Computed values

When RaAsF (Cmcm) is calculated with r2SCAN+rVV10, the CIELAB lightness is 50, the a* is 30, the CIE 1976 b* coordinate is 7 and the CIE 1976 a,b chroma is 30. We ran DFT-r2SCAN on ScPd₇Te₂ (I4/mmm) and found that its CIELAB lightness is 81, its a* is 0.00, its CIE 1976 b* coordinate is 5 and its CIE 1976 a,b chroma is 5.